At the DFT-PBE level, KBiHf2Se6 (P4/mmm, no. 123) shows an energy of formation of -0.81 eV/atom.